At the r²SCAN+rVV10 with HSE06 band edges level, the interface between Co(0001) and MgTiO3(0001) shows an electron injection barrier of 2.04 eV.

According to a dielectric-dependent hybrid + SOC, β-Al0.75In0.25GaO3/β-AlGaO3 on β-AlGaO3(010) (remark: this method failed a lab check: barrier for holes) has a VBO (β-Al0.75In0.25GaO3 relative to β-AlGaO3) of 0.087 eV.

At the r²SCAN+rVV10 level, bcc Mo(100) deposited on hexagonal WN(10-10) shows a W_sep of 3.81 J/m², a minimum atom–atom distance between film and substrate of 2.04 Å and a ΔΦ (Mo relative to WN) of -1.23 eV.

At the r²SCAN+rVV10 with HSE06 band edges level, P21 HfZrO4(102) [ferroelectric hafnia (210)] on P63/mmc MgMoN2(0001) shows a VBO (HfZrO4 relative to MgMoN2) of -4.24 eV and a CBO (HfZrO4 relative to MgMoN2) of 0.20 eV.

According to r²SCAN+rVV10, β-WP2(010) deposited on rhombohedral Ni3C(01-12) has a W_sep of 3.27 J/m², a minimum atom–atom distance between film and substrate of 2.11 Å and a ΔΦ (WP2 relative to Ni3C) of 0.46 eV.

At the r²SCAN+rVV10 with HSE06 band edges level, the interface between Cr(110) and baddeleyite-structured ZrO2(001) shows an electron injection barrier of 1.12 eV.

According to r²SCAN with HSE06 band edges, Zr2Si on ZnO(10-10) (remark: this method failed its lab check) has an electron injection barrier of -0.40 eV and a hole injection barrier of 2.90 eV.

According to r²SCAN+rVV10, ferroelectric orthorhombic HfO2(100) deposited on triclinic HfZrO4(001) [baddeleyite (001)] has a W_sep of 3.62 J/m², a minimum atom–atom distance between film and substrate of 2.12 Å and an interface dipole potential step ΔV of 0.37 eV.

At the DFT-HSE06 level, Te_(Ge,Si) at the NiSi0.5Ge0.5(10-1)/Si0.5Ge0.5(111) interface (sheet concentration of 1.88×10¹⁴ atoms/cm²) (remark: an idealized interface; the same calculation in r2SCAN failed its lab check) shows an E_rel (Ge site, Si0.5Ge0.5 interior, main interface site = 0) of 2.46 eV, a solute energy measured from the principal interface site (substitutional for Ge, third Si0.5Ge0.5 atomic plane) of 1.54 eV, an energy on the Ge site in the first atomic layer of NiSi0.5Ge0.5 relative to the main interface site of 0.00 eV and an E_rel (Ge site, NiSi0.5Ge0.5 interior, main interface site = 0) of 1.41 eV.

According to DFT-r2SCAN, Pt2Si in contact with Si(110), with segregated Mg has an interface energy E_int of 0.31 J/m².

According to r²SCAN+rVV10, monolayer MoSi2N4 in contact with IrTe2 has a W_ad (unrelaxed) of 0.286 J/m², a vertical separation d_z at the interface of 3.524 Å, a contact work function of 5.111 eV and a vacuum level change (sheet-covered minus bare surface) of -0.257 eV.

According to r²SCAN+rVV10, monolayer antimonene in contact with TiSe2 has a W_ad (unrelaxed) of 0.254 J/m², a vertical separation d_z at the interface of 3.428 Å, a contact work function of 5.525 eV and a vacuum level change (sheet-covered minus bare surface) of -0.485 eV.